Simulation summary

hybrid DFT (HSE06) run on Rb2Al2BiAsH2 (Pm), 1 + 1 superlattice finished: mean bond length at the Bi site for 3-fold coordination = 2.738 Å, mean bond length at the As site for 3-fold coordination = 2.519 Å
DFT (PBEsol) run on Bi2 Ca1 O4 (C2/m) finished: mean bond length at the Bi site for 3-fold coordination = 2.209 Å